DFT results

| formula | case | method | remark | ∫(ρ↑ − ρ↓) dV over the atom's Voronoi cell [electrons] |
|---|---|---|---|---|
| baddeleyite-type HfO$_{2}$ | As dopant on a Hf site, charge 0, spin 1/2, about C1 symmetry, nucleus: Hf with 7 O at 2.03 to 2.24 Å, 3.69 Å from the atom with the most spin | PBEsol on HSE06 geometries | this charge is never the stable one | 0.008 |